DFT results

In$_{6}$Ga$_{2}$TeSe$_{7}$, Si dopant on an In site (site 3 of 6) in a sheet, 1 out of 12
functional: r²SCAN-L
remark: doubtful
electron work function: 3.8 eV

Y3Sb2Se (space group P-3m1), (11-20) surface, 8.5 Å film
functional: N12
electron work function: 3.2 eV

Ga-III (space group I4/mmm), (110) surface, 6.0 Å film
functional: r²SCAN
electron work function: 4.6 eV
expt.: Ga (orthorhombic, Cmce): work function = 4.2 eV

Hf$_{6}$ZrTi$_{2}$ (space group #191), (10$\bar{1}$0) surface, 16.8 Å thick film
functional: HSE06
electron work function: 3.3 eV

Fe2Pt3 (space group Fdd2), (010) surface, 6.5 Å film
functional: PBEsol
electron work function: 4.9 eV

Ta$_{2}$Mo$_{9}$ (space group #2), (100) surface, 15.5 Å thick film
functional: PBEsol
electron work function: 4.2 eV

MgLa$_{2}$Ga$_{2}$, slab cut parallel to the (100) plane, roughly 8 angstroms thick, using the ordered phase's crystallographic axes, outermost gallium atoms replaced by aluminum
functional: vdW-DF-cx
electron work function: 3.1 eV

SrIr$_{4}$Ga$_{2}$Ge$_{4}$, slab cut parallel to the (001) plane, roughly 9 angstroms thick, using the ordered phase's crystallographic axes, outermost germanium atoms replaced by lead
functional: HSE06
remark: doubtful: this k-mesh is coarse for a metal
electron work function: 4.4 eV

Ti$_{5}$Fe$_{4}$Ga (space group #123), (101) surface, 11.5 Å thick film
functional: r²SCAN-L
electron work function: 3.8 eV

Sc$_{4}$TiSb$_{5}$, slab cut parallel to the (001) plane, t$_{film}$ ≈ 14 Å, surface ∥ parent {100}_cubic, outermost Sc → La
functional: WC
electron work function: 4.3 eV

Ca$_{5}$Au$_{4}$Ge (space group #123), (110) surface, 7.5 Å thick film
functional: HSE06
electron work function: 2.9 eV

Sr$_{2}$Ag$_{2}$In (space group #15), (100) surface, 10.3 Å thick film
functional: LDA
electron work function: 2.8 eV

VMo$_{5}$ (space group #65), (100) surface, 8.8 Å thick film
functional: LDA
electron work function: 4.5 eV

SrAu$_{2}$AgGe (space group #44), (010) surface, 9.0 Å thick film
functional: r²SCAN+D3(BJ)-ATM
electron work function: 3.5 eV

ZrCuGeAs (space group #129), (100) surface, 5.5 Å thick film
functional: PBEsol
electron work function: 4.6 eV

Co$_{6}$Ni$_{3}$Cu (space group #38), (010) surface, 12.3 Å thick film
functional: PBEsol
electron work function: 4.6 eV